SnZnO2 (P3m1) by PBEsol+U → hole mass (harmonic mean over directions) 2.280 m_e
Hg3SSeTe (P3m1) by DFT-r2SCAN → shear modulus (Hill average) 13.56 GPa, Young's modulus (Hill average) 37.14 GPa, elastic constant C11 66.41 GPa, elastic constant C12 41.17 GPa, elastic constant C13 33.47 GPa, elastic constant C33 77.78 GPa